crystal  method  interface energy [J/m2]
HfPt3 on a beryllium telluride (001) substrate  r2SCAN  1.27
CaMg2 on a 4H-SiC (000-1) substrate  r2SCAN  1.19
ScPd on a diamond (001) substrate  r2SCAN  2.78
europium disilicide on a 6H-SiC (000-1) substrate  r2SCAN  1.96
pentatantalum trisilicide on a silicon (001) substrate, with interfacial Te  r2SCAN  1.59
V3Ir on GaAs(110)  r2SCAN  1.51
Sn on 4H-SiC(000-1)  r2SCAN  1.68
pentatungsten trisilicide on an O-terminated diamond (001) substrate  r2SCAN  -1.41
RhSb on a SiGe (110) substrate  r2SCAN  0.19
PdCoO2 on an InGaAs2 (001) substrate  r2SCAN  -1.59
ScZn on a 3C-SiC (110) substrate  r2SCAN  1.54
platinum on a zinc sulfide (001) substrate  r2SCAN  0.90
TiSi2 on CdTe(110)  r2SCAN  1.10
yttrium monosilicide on a germanium (111) substrate  r2SCAN  0.24
YCu2 on a zinc sulfide (001) substrate  r2SCAN  -1.65
HfGe on Cd2SeTe(110)  r2SCAN  0.64
Zr2Cu on an aluminum nitride (10-10) substrate  r2SCAN  1.41
MgEr on a β-Ga2O3 (001) substrate  r2SCAN  -4.99
tantalum digermanide on a zinc telluride (001) substrate  r2SCAN  1.35
Sc3Si5 on a silicon (111) substrate, with interfacial P  r2SCAN  0.41
Ta2Co on a gallium nitride (000-1) substrate  r2SCAN  0.82
YGa6 on a diamond (001) substrate  r2SCAN  3.68
ErPt3 on AlN(0001)  r2SCAN  1.60
La2Sn5 on a 3C-SiC (001) substrate  r2SCAN  1.74